1. BiBa$_{2}$Li$_{2}$Sb (Imma, no. 74): MACE-MPA-0 (machine-learned potential) mean atomic volume 32.0 Å3/atom
2. Ta2NbW5 (Amm2): PBEsol near-Fermi-level density of states (DOS, window half-width ≈ 0.4 eV) 0.518 states/eV per atom, G$_{Hill}$ 117.5 GPa, VRH Young's modulus 308.9 GPa, maximum zone-centre vibrational frequency of the computational cell 253.2 cm^-1, total-energy difference E − E(ordered I4/mmm) 3.397 meV/atom, Poisson's ratio (Hill) 0.314